First-principles data

1. WO3 [P4/nmm]: r2SCAN meta-GGA (remark: without LO-TO splitting) highest optical phonon frequency at Γ 1054 cm-1